Simulation summary

We ran ωB97X-D3(BJ) on gaseous ScCl2(NiPr2)⁻ (doublet, anion of: dichloro(diisopropylamido)scandium) and found that its central atom–ligand distance d(Sc–Cl) is 2.427 Å, its Sc-N internuclear distance is 2.077 Å, its θ_Cl-Sc-Cl is 123 degrees, its smallest ∠(Cl–Sc–N) is 118 degrees and its θ_max(Cl–Sc–N) is 120 degrees.